{"compound": "Ru2ZnAl3", "space_group": "P4/mmm, #123", "system": "(1 1 0) surface plane, 8.8 Å film", "method": "HSE06 hybrid DFT", "remark": "doubtful: it includes the strain energy of another functional's geometry", "γ_surf [J/m2]": 1.78}
{"compound": "Ag2GeS3", "space_group": "P2_1/c, #14", "system": "(0 1 0) surface plane, 9.7 Å film", "method": "TM", "remark": "doubtful: it includes the strain energy of another functional's geometry", "γ_surf [J/m2]": 0.25}
{"compound": "MoCoNi2Si5", "space_group": "Imm2", "system": "(100) surface, 3.8 Å film", "method": "HSE06 hybrid DFT", "remark": "doubtful: it includes the strain energy of another functional's geometry", "γ_surf [J/m2]": 1.78}
{"compound": "MnFeSi", "space_group": "P-62m, #189", "system": "(10-10) surface plane, 16.4 Å film", "method": "PET-OMat-S (machine-learned potential)", "γ_surf [J/m2]": 2.32}